Crystal & Space group & System & Theory & Remark & net spin moment [Bohr magnetons per atom] & observed \\
\hline
hexagonal NiGaO$_{3}$ & P6$_{3}$/mmc, No. 194 & - & rev-vdW-DF2 & - & 0.2 & - \\
orthorhombic BaCu$_{2}$VS$_{4}$ & I222, No. 23 & - & HSE06 hybrid DFT & - & 0.1 & - \\
D03 Fe$_{3}$Al & - & (001) biaxial strain, ε = +1% & r2SCAN meta-GGA & - & 1.8 & unstrained Fe3Al (Fm-3m): saturation moment per atom 1.3 μB \\
cubic MnAu$_{2}$Ga & Fm-3m, No. 225 & ε = +2.4% along [110], all other strain components zero & r2SCAN+rVV10 & - & 1.0 & - \\
monoclinic Ti$_{2}$S$_{3}$ & C2/m, No. 12 & same cell size and shape as Sc$_{2}$S$_{3}$ & r2SCAN meta-GGA & - & 0.4 & - \\
cubic Ba$_{2}$ZrFeO$_{6}$ & Fm-3m, No. 225 & - & r2SCAN+rVV10 & - & 0.4 & - \\
Li2ReCl6 & R-3 & - & HISS & - & 0.3 & - \\
orthorhombic Ir$_{5}$RhCo$_{4}$ & Amm2, No. 38 & - & HSE06 hybrid DFT & doubtful: the cell isn't fully relaxed & 1.0 & - \\